DFT results

- Ag9AuPt17 (I4mm, #107): DFT-r2SCAN lattice constant a 8.286 Å, lattice constant c 12.54 Å
- Cd2Mg2CsAs3 (Pmmm, #47): DFT-r2SCAN lattice constant a 4.473 Å, lattice constant b 4.509 Å, lattice constant c 10.91 Å
- Zr2NbSi2 (P4/mbm): DFT-r2SCAN lattice constant a 6.882 Å, lattice constant c 3.749 Å, density 6.200 g/cm³, mean distance to the nearest neighbour 2.594 Å, shortest distance between two atoms 2.421 Å
- SnLaO2Br (Fmm2, #42): DFT-HSE06 lattice constant a 5.667 Å, lattice constant b 17.09 Å, lattice constant c 12.36 Å, density 6.150 g/cm³, mean distance to the nearest neighbour 2.483 Å, mean distance from La to its 4 nearest neighbours 2.378 Å
- InPdBa (P-62m, #189): DFT-r2SCAN lattice constant a 7.901 Å, lattice constant c 4.537 Å, density 7.282 g/cm³, mean distance to the nearest neighbour 3.080 Å, shortest distance between two atoms 2.914 Å
- SnGaCa (P63/mmc, #194): DFT-r2SCAN lattice constant a 4.469 Å, lattice constant c 17.79 Å
- InGa3TeS3 (P3m1): r²SCAN+D3(BJ) lattice constant a 3.781 Å, lattice constant c 16.09 Å
- Sc4C3 (I-43d, #220), Ge incorporated on the C sublattice, substitution level 1/12: DFT-r2SCAN lattice constant a 7.332 Å, mean distance from the doped site to its 4 nearest neighbours 2.507 Å, change in volume per atom 5.405 %